rev-vdW-DF2 predicts that CNH<sub>2</sub>* on Ni/Si-terminated NiSi(111) has a q<sub>Bader</sub>(ads) of -1.68 e, an adsorption-induced work function change at a coverage of one adsorbate per 1.16 nm² of -0.60 eV and a top harmonic vibrational frequency of the adsorbed species of 3351 cm^-1. r2SCAN+rVV10 gives HF/a-Al<sub>2</sub>O<sub>3</sub> with 7.2 surface OH groups per nm² (non-dissociative adsorption, θ = 0.90 nm⁻²) (remark: one small patch, and a learned potential made the glass; the surface is metastable, as it has a lower form; at best metastable, as a reacted form is lower in r2SCAN+rVV10) a total Bader charge summed over the adsorbate atoms, net of nuclear charge of -0.08 e and a VL shift upon adsorption of 0.38 eV. rev-vdW-DF2 predicts that CH<sub>3</sub>O(ads) on CoSi<sub>2</sub>(111) with Si termination has a q<sub>Bader</sub>(ads) of -0.80 e, an adsorption-induced work function change at a coverage of one adsorbate per 1.12 nm² of -0.21 eV and a top harmonic vibrational frequency of the adsorbed species of 3020 cm^-1. rev-vdW-DF2 predicts that CH3CH adsorbed on Si-terminated tetragonal MoSi2(112) has a q<sub>Bader</sub>(ads) of -1.16 e, an adsorption-induced work function change at a coverage of one adsorbate per 1.24 nm² of -0.25 eV and a top harmonic vibrational frequency of the adsorbed species of 2988 cm^-1. rev-vdW-DF2 predicts that Mo(CH2CHCH2)Cp(CO)2 adsorbed on Mo(110) precovered with 2.9 CH2CHCH2 per nm² (lateral cell area: 1.75 nm²) (remark: the layer rearranges into a higher form than its reference, and a lower one may exist; an adsorbed state may be short-lived; the search may have missed a lower arrangement of the layer) has a q<sub>Bader</sub>(ads) of -2.89 e, an adsorption-induced work function change of -0.15 eV and a top harmonic vibrational frequency of the adsorbed species of 3174 cm^-1. r2SCAN+rVV10 gives BMe3 adsorbed on Si(100)-(2×1), with one OH and one H on each dimer, and every OH on the same side of the row (non-dissociative adsorption, θ = 0.85 nm⁻²) a total Bader charge summed over the adsorbate atoms, net of nuclear charge of -0.05 e and a VL shift upon adsorption of 0.45 eV. rev-vdW-DF2 gives Si2H6 adsorbed on Si-terminated C54-TiSi2(111) precovered with 8.8 Si per nm² (1.36 nm² cell) a q<sub>Bader</sub>(ads) of -0.04 e, an adsorption-induced work function change of -0.03 eV and a top harmonic vibrational frequency of the adsorbed species of 2154 cm^-1. r2SCAN+rVV10 gives O<sub>2</sub> on fluorinated wurtzite ZnO(10-10) with 11.9 F/nm² (non-dissociative adsorption, θ = 0.75 nm⁻²) (remark: the surface is metastable, as it has a lower form) a total Bader charge summed over the adsorbate atoms, net of nuclear charge of 0.00 e, a VL shift upon adsorption of -0.04 eV and a modulus of the adsorbate's Hirshfeld-projected spin magnetic moment of 1.98 μB. rev-vdW-DF2 gives HCOOH adsorbed on Ru(10-15) precovered with 0.6 cymene per nm² (1.69 nm² cell, cymene: p-cymene) (remark: an adsorbed state may be short-lived; the search may have missed a lower arrangement of the layer) a q<sub>Bader</sub>(ads) of -0.51 e, an adsorption-induced work function change of 0.01 eV and a top harmonic vibrational frequency of the adsorbed species of 3545 cm^-1. rev-vdW-DF2 predicts that atomic Si adsorbed on Si-terminated TaSi2(10-12) has a q<sub>Bader</sub>(ads) of 0.05 e, an adsorption-induced work function change at a coverage of one adsorbate per 1.53 nm² of 0.07 eV and a top harmonic vibrational frequency of the adsorbed species of 295 cm^-1. rev-vdW-DF2 gives CHCHC(ads) on RuAl(100) with Al termination a q<sub>Bader</sub>(ads) of -2.51 e, an adsorption-induced work function change at a coverage of one adsorbate per 1.07 nm² of 0.29 eV and a top harmonic vibrational frequency of the adsorbed species of 2960 cm^-1. rev-vdW-DF2 predicts that the ZnCl/W(110) adsorption system has a q<sub>Bader</sub>(ads) of -0.41 e, an adsorption-induced work function change at a coverage of one adsorbate per 1.14 nm² of -0.15 eV and a top harmonic vibrational frequency of the adsorbed species of 235 cm^-1. r2SCAN+rVV10 predicts that ClF3 adsorbed on bare anatase TiO2(101) (coverage 0.86 per nm², intact) (remark: at best metastable, as a reacted form is lower in r2SCAN+rVV10) has a total Bader charge summed over the adsorbate atoms, net of nuclear charge of -0.27 e and a VL shift upon adsorption of 0.31 eV. r2SCAN+rVV10 gives RuCp2 adsorbed on GaN(0001), with NH2 on three in four of the top Ga atoms and NH3 on the rest (non-dissociative adsorption, θ = 0.95 nm⁻²) (remark: the slab has an unscreened polarization field) a total Bader charge summed over the adsorbate atoms, net of nuclear charge of -0.02 e and a VL shift upon adsorption of -0.06 eV. r2SCAN+rVV10 predicts that H<sub>2</sub>S adsorbate on the clean (111) surface of platinum (non-dissociative adsorption, θ = 0.94 nm⁻²) has a total Bader charge summed over the adsorbate atoms, net of nuclear charge of 0.30 e and a work function change upon adsorption of -0.84 eV. rev-vdW-DF2 predicts that CH<sub>3</sub>NHCCH<sub>2</sub>* on Co/Si-terminated CoSi(100) has a q<sub>Bader</sub>(ads) of -0.61 e, an adsorption-induced work function change at a coverage of one adsorbate per 1.17 nm² of -0.44 eV and a top harmonic vibrational frequency of the adsorbed species of 3351 cm^-1. rev-vdW-DF2 gives CH<sub>3</sub>CCHCCH<sub>2</sub>* on Al-terminated θ-CuAl<sub>2</sub>(001) a q<sub>Bader</sub>(ads) of -2.64 e, an adsorption-induced work function change at a coverage of one adsorbate per 1.46 nm² of 0.14 eV and a top harmonic vibrational frequency of the adsorbed species of 2961 cm^-1. r2SCAN+rVV10 gives acetic acid adsorbed on bare rutile SnO2(110) (non-dissociative adsorption, θ = 0.78 nm⁻²) (remark: at best metastable, as a reacted form is lower in r2SCAN+rVV10) a total Bader charge summed over the adsorbate atoms, net of nuclear charge of 0.06 e and a VL shift upon adsorption of -0.77 eV. rev-vdW-DF2 predicts that SiH3SiHSiH3 adsorbed on Ru/Si-terminated CsCl-type RuSi(110) precovered with 1.2 dmbd per nm² (1.7 nm² cell, dmbd: 2,3-dimethylbutadiene) (remark: a bond is so stretched that an adsorbate may be little more than its pieces; an adsorbed state may be short-lived) has a q<sub>Bader</sub>(ads) of 0.25 e, an adsorption-induced work function change of -0.13 eV and a top harmonic vibrational frequency of the adsorbed species of 2091 cm^-1. r2SCAN+rVV10 predicts that pyridine adsorbed on a free monolayer of h-BN (coverage 0.74 per nm², intact) has a total Bader charge summed over the adsorbate atoms, net of nuclear charge of 0.01 e and a VL shift upon adsorption of -0.05 eV. rev-vdW-DF2 gives the Rh(CH<sub>3</sub>)(CO)<sub>2</sub>/Rh(211) adsorption system a q<sub>Bader</sub>(ads) of -0.38 e, an adsorption-induced work function change at a coverage of one adsorbate per 1.07 nm² of 0.25 eV and a top harmonic vibrational frequency of the adsorbed species of 3001 cm^-1. r2SCAN+rVV10 predicts that Hf(NEtMe)4 adsorbed on bare Ir(111) (non-dissociative adsorption, θ = 0.63 nm⁻²) has a total Bader charge summed over the adsorbate atoms, net of nuclear charge of 0.49 e and a work function change upon adsorption of -1.49 eV. rev-vdW-DF2 predicts that the Ta(HCl)(NH)Cl<sub>2</sub> adsorbate on an ε-TaN(10-11) slab with N termination (remark: some starts fell apart, so it may be short-lived) has a q<sub>Bader</sub>(ads) of -0.62 e, an adsorption-induced work function change at a coverage of one adsorbate per 1.12 nm² of -0.38 eV and a top harmonic vibrational frequency of the adsorbed species of 3314 cm^-1. r2SCAN+rVV10 gives SiH<sub>4</sub>/a-InGaZnO<sub>4</sub> with 6.9 surface OH groups per nm² (non-dissociative adsorption, θ = 0.86 nm⁻²) (remark: one small patch, and a learned potential made the glass; the surface is metastable, as it has a lower form) a total Bader charge summed over the adsorbate atoms, net of nuclear charge of 0.01 e and a VL shift upon adsorption of -0.03 eV.